{"formula": "oxygen interstitial close to the amorphous HfO2/amorphous InGa3Zn2O8 interface", "case": "a-HfO2, 2.5 Å from interface 1, neighbours 2 Hf + 1 O at q = +2, 3 Hf + 1 Zn at q = -2", "xc": "r²SCAN", "remark": "one site in one model; a metastable level in HSE06; the defect moves or rebonds away from this site; the same calculation in HSE06 missed its lab check", "transition level above valence band of amorphous InGa3Zn2O8 (0/-1) [eV]": 1.70}
{"formula": "N_O with added H near the a-Al2O3/a-InGa3Zn2O8 interface", "case": "0.2 Å deep in a-InGa3Zn2O8, measured from interface 1", "xc": "HSE06", "remark": "one site in one model; a metastable level; the passivant doesn't stay bonded at the defect; includes a wider rearrangement of the stack; an unsure charge correction; this method missed its lab check", "transition level above valence band of amorphous InGa3Zn2O8 (+5/+4) [eV]": 1.50}